Simulation summary

According to HSE06 on r2SCAN geometries, an O atom (bonded to 2 Ga and 1 Zn; 3.04 Å from the defect) at interstitial H (charge +1; as a hydroxyl; nearest metals Ga at 2.3 Å, Ga at 2.4 Å, In at 2.6 Å, Ga at 3.0 Å and Ga at 3.0 Å) in melt-quenched amorphous InGaZnO4 (quench rate 3 K/ps) (remark: such values missed their lab check; a learned potential made the glass) has a C_Q(¹⁷O) of 5.51 MHz.
At the r2SCAN+rVV10 level, Na adsorbed on free-standing single-layer 2H-WS2 shows a charge state with the lowest formation energy at midgap EF of 1 e.
According to r2SCAN+rVV10, the reaction C=C + H2O → C(OH)-CH of one molecule with one C=C bond in hydrogenated amorphous carbon (a-C:H) with 36% H (modelled as C96H54) (at one 1.33 Å bond picked as typical, with the attacked C bonded to 3 C, and the double bond's other C to 3 C at angles of 108° and 125° to the bond, with the molecule beside it, before it reacts) (remark: the glass is a bond-switching model) has a partial charge of the attacked carbon from Bader analysis of 0.06 e, a Bader charge of the double bond's other C of -0.20 e, an atoms-in-molecules (AIM) net charge of the molecule's oxygen of -1.24 e and a transferred-H Bader charge of 0.60 e.
According to ωB97M-V//PBE0-D3(BJ), the gas-phase reaction SrH2 → SrH + H (remark: not checked against measurements) has a bond strength as the dissociation enthalpy at T = 298 K of 247.5 kJ mol⁻¹, a reaction Gibbs energy, ΔrG, at T = 298 K and p = 1 bar of 220 kJ mol⁻¹, a reaction Gibbs energy, ΔrG, at T = 500 K and p = 1 bar of 200 kJ mol⁻¹ and a reaction Gibbs energy, ΔrG, at T = 700 K and p = 1 bar of 181 kJ mol⁻¹.
At the ωB97M-V//ωB97X-D3(BJ) level, the gas-phase dissociation Sn(OtBu)2 → Sn(OtBu) + OtBu (remark: not checked against measurements) shows a 0 K bond dissociation energy of 3.57 eV.
At the scalar-relativistic CCSD(T) level, a free pair of neutral silicon and silver atoms (head-on approach along the lowest potential curve found, at the stated c.m. energy) (remark: not checked against measurements; less sure, as one determinant describes the pair poorly) shows a minimum interatomic separation R_min in a collision at 300 eV of 0.779 Å.
According to r2SCAN+rVV10, Ni adatom on freestanding monolayer 1T-PtSe2 (remark: such values missed their lab check) has an acceptor ionization energy (0/-1) of 1.42 eV, a trap depth Ec − Et (0/-1) of 0.15 eV and an absolute (0/-1) transition level (vacuum level = 0) of -4.53 eV.
At the HSE06 on r2SCAN geometries level, an H atom (no metal; nearest O at 2.38 and 2.60 Å) with the most spin in its sphere at interstitial H (charge 0; as unbonded H; nearest metals Ga at 2.6 Å, Ga at 2.9 Å, Ga at 2.9 Å, Ga at 2.9 Å and Ga at 3.0 Å) in non-crystalline Ga2O3 (remark: a learned potential made the glass; the structure isn't a minimum in HSE06; this form is never the stable one in HSE06) shows a Fermi contact term of the ¹H hyperfine interaction of 1392 MHz, a ¹H HFCC (smallest-magnitude principal component) of 1388 MHz, a principal value of A(¹H) with the second-largest magnitude of 1391 MHz and a ¹H A-tensor principal value (largest by absolute value) of 1396 MHz.